crystal  space group  system  method  remark  result
low-density amorphous structure of InGaZnO4 at 5.53 grams per cubic centimetre  -  O atom (bonded to 2 In, 1 Ga and 1 Zn; 2.27 Å from the defect) at interstitial H (charge -1; as a hydroxyl; nearest metals Zn at 2.4 Å, Ga at 2.5 Å, In at 2.5 Å, In at 2.8 Å and Ga at 3.2 Å)  r2SCAN meta-GGA  not checked against measurements; a learned potential made the glass; metals trap two of the electrons, and in HSE06 such forms are almost never as stable as charge +1; includes a lasting rearrangement of the glass; without the cell's charged background, about 0.2 eV higher per unit of positive charge; with the core hole its sign may differ  initial-state ΔBE(O 1s) vs. the O mean in the defect-free film 0.29 eV; defect-induced initial-state shift in the O 1s binding energy of the same atom -0.04 eV
amorphous SiO2 with 4.1×10¹⁴ OH/cm²  -  reaction O-H* + Hf(NEtMe)4 → O-Hf(NEtMe)3* + HNEtMe (Hf(NEtMe)4 = tetrakis(ethylmethylamido)hafnium) at a full inhibitor layer of bis(dimethylamino)dimethylsilane (bound by SiMe2(NMe2)2 + H* → SiC4H12N* + C2H7N; 2.1 per nm²), lateral cell area: 1.45 nm²  HSE06-D3(BJ)//r²SCAN+rVV10  not checked against measurements; one patch of a glass that a learned potential made; the slab has a lower form  reaction energy before product desorption, relative to the separated reactants -0.78 eV; ΔE, separated reactants → separated products -0.78 eV
wurtzite AlN with Zn on 12.5% of the cation sites and Zr on 12.5% of the cation sites  -  stress-free, one quasi-random Al36Zn6Zr6N48 cell, lowest unconstrained path found for polarization reversal in 48 formula units  HSE06 on r²SCAN+rVV10 geometries  not checked against measurements  activation barrier for ferroelectric switching 69.9 meV per formula unit
asymmetrical tilt grain boundary Σ3 (331)/(5 5 11), rotation axis [1-10], in fcc Al  -  -  r2SCAN meta-GGA  this method missed its lab check  GB energy 0.278 J/m^2; areal excess volume 0.20 Å
In4PbBi3  I4/mcm  r2SCAN lattice parameters and atomic positions  r²SCAN with spin–orbit coupling + Boltzmann transport with a constant relaxation time  the same calculation in r2SCAN missed its lab check on Hall coefficients for a constant mean free path; without dispersion, so weakly bound layers or chains may lie too far apart; so anisotropic that a polycrystal's value can lie far from the mean  295 K ordinary Hall coeff. (low field, B along a, − for electrons, + for holes) 5.51 ×10⁻¹⁰ m³/C; low-field ordinary Hall coefficient RH at 295 K for B ∥ c 2.24 ×10⁻¹⁰ m³/C; directional mean of the ordinary Hall coefficient for ωcτ ≪ 1 at 295 K (RH < 0 for electrons) 4.42 ×10⁻¹⁰ m³/C
Ta segregated at the Σ5 (210)[001] symmetric tilt grain boundary in fcc Rh  -  one solute per 0.81 nm² of boundary area  RPBE  the same calculation in r2SCAN missed its lab check  segregation energy at the most stable site, relative to a substitutional site in bulk Rh (negative = favorable segregation) -0.09 eV
OsAl  Pm-3m  off-center C on the Al site  r2SCAN meta-GGA  -  relaxation volume in a 216-site supercell -1.4 Å3; minimum interatomic distance between the defect atom and Os 2.03 Å; distance of the C defect atom from the centre of its site 1.21 Å; Bader net charge of the carbon atom forming the defect -1.05 e
bond cleavage in MoO(NH)Cl3* yielding MoO(NH)Cl2* and Cl* on the Mo/N-terminated (001) facet of β-phase Mo2N  -  -  rev-vdW-DF2  this method puts whole depositions too far uphill  ΔEr (each adsorbed species calculated separately) -0.94 eV
tantalum mononitride  P-6m2  solute Si atoms, chemical potentials bounded by the elemental phases or spontaneous vacancy formation, competing compounds not considered  r2SCAN meta-GGA  this method missed its lab check; may not be converged with the cell's size; this route is in doubt  equilibrium activation energy for diffusion by the N vacancy mechanism, relative to its most stable site (Ta-rich limit) 6.60 eV; activation energy for N-vacancy-mediated diffusion at equilibrium under N-rich conditions, referenced to the most stable site 13.80 eV
pristine (100) facet of Cu  -  ordered monolayer of the alkyne C14H26 (R-C≡CH → RCC* + ½ H2, R = dodecyl), 4.51 molecules per square nanometre, with 2 in the computational cell  optB88-vdW on rev-vdW-DF2 geometries  not checked against measurements  average reaction energy per adsorbate (uncoated surface and gas as reference, negative = favourable) -2.27 eV
gas-phase dissociative ionization e⁻ + AlH(vinyl) → Al(vinyl) + H⁺ + 2 e⁻  -  -  PBE0-D3(BJ)//ωB97X-D3(BJ)  not checked against measurements  thermodynamic energy threshold E_thr at 0 K 15.64 eV
amorphous oxide with a metal composition of In:Ga:Zn = 2:1:1  -  In atom (bonded to 5 O; 3.61 Å from the defect) at an O vacancy (charge 0; the missing O was bonded to 4 In; nearest metals In at 1.7 Å, In at 1.9 Å, In at 2.4 Å, In at 2.7 Å and In at 3.6 Å)  r2SCAN meta-GGA  such values missed their lab check, which had only other elements; a learned potential made the glass  ¹¹⁵In quadrupole coupling C_Q (eQV_zz/h) 163 MHz; quadrupole asymmetry parameter η 0.36